Calculated properties

Formula	System	Method	Remark	Core-level Y 3d5/2 binding-energy shift (relative to the substrate's own line) [eV]
clean bixbyite Y2O3(111) surface	surface Y atom (bonded to 5 O, and to F of the adsorbate; 0.9 Å below the adsorbate-free surface's top heavy atom; one of 2 alike) beside reacted MoF6 (split into F5Mo (on O and Y) and F (on Y)), adsorbed at a surface density of 0.52 × 10¹⁴ per cm²	PBEsol ΔSCF on r2SCAN+rVV10 geometries	its lab check passed, but had no case like this; other products may be lower; less sure for a transition metal in a compound	0.34